First-principles data

Formula; Case; Theory; Remark; avg. Bi-host bond length (top atomic layer) [Å]; Mean Bi–host bond distance with Bi in the 2nd atomic layer [Å]; Mean nearest-neighbour Bi–host distance in the third atomic layer, between dimer rows [Å]; Mean Bi–host bond distance at a third-layer site beneath a dimer row [Å]; Mean Bi–host bond length at a layer-4 site between the dimer rows [Å]; Mean Bi–host bond length in the fourth atomic layer (under a dimer row) [Å]
clean Si(001)-2×1 at an in-plane strain of +1.5%; neutral Bi atom on Si's site, cell cross-section 2.44 nm² parallel to the surface; r²SCAN+rVV10; the reference's carrier lies at the surface, so it depends on that one's depth; 2.72; 2.70; 2.68; 2.85; 2.67; 2.67